Simulation summary

Zn4InAlO7 (P6_3/mmc), -0.8% uniaxial strain along [1-100] / MACE-MPA-0 (machine-learned potential) / volume per atom: 12.0 Å³ per atom
CaNaAuGeS4 (C2) / DFT-PBEsol / volume per atom: 22.9 Å³ per atom